a single Ru adatom on two layers of pseudomorphic Ti on Ta(110) / RPBE (remark: the same calculation in r2SCAN+rVV10 missed its lab check on metal adatoms; the added element's arrangement is assumed) / Eb of the adatom relative to the free atom (negative = bound) -6.279 eV
W monomer on Cu(111) with a quarter of the first-layer atoms replaced by Pd / RPBE (remark: the same calculation in r2SCAN+rVV10 missed its lab check on metal adatoms; the added element's arrangement is assumed) / Eb of the adatom relative to the free atom (negative = bound) -2.721 eV